crystal, symmetry, case, theory, result
RuBr₃, "P6₃/mcm, no. 193", -, HSE12s, density of states within about 0.4 eV of the Fermi level 0.294 states/eV per atom
NaMoF₆, "Fm3̄m, no. 225", "(001)-oriented surface, 8.4 Å thick film", HSE06, largest spin moment on one atom 0.593 μB